Calculated properties

crystal; space group; functional; calculated band gap [eV]
Al2W3; R-3m; hybrid DFT (HSE06); 0.0